First-principles data

When VO in P2/c is calculated with r²SCAN+U, the net magnetization is 0.00 T and the energy of the lowest non-ferromagnetic order relative to the ferromagnetic state is -485 meV per magnetic atom.